Calculated properties

When Rb3TaTe4 (I-43m) ((001) biaxial strain, ε∥ = +3.6%, ε⊥ = 0) is calculated with HSE06, the calculated minimum direct band gap is 2.112 eV, the hole effective mass (harmonic mean over directions) is 0.958 m₀, the E_strain is 9.379 meV/atom and the mean in-plane normal stress in the tension-positive convention is 0.824 GPa. When Rb2NbSeCl5 (I4mm) is calculated with HSE06, the strong-absorption onset (α = 10 μm⁻¹) is 3.171 eV, the spectral reflectance at 589 nm is 11.63 %, the n(589 nm) is 2.035, the imaginary part of the refractive index at 589 nm is 0.000, the n(193 nm) is 1.844 and the imaginary part of the refractive index at 193 nm is 0.702.